| Compound | Space group | Theory | Bulk modulus [GPa] |
|---|---|---|---|
| Sc5Co4Si | P4/mmm | SevenNet-l3i5 (machine-learned potential) | 111 |